CsRbMgCrH6 (P3m1) by LDA → volume 15.4 Å^3/atom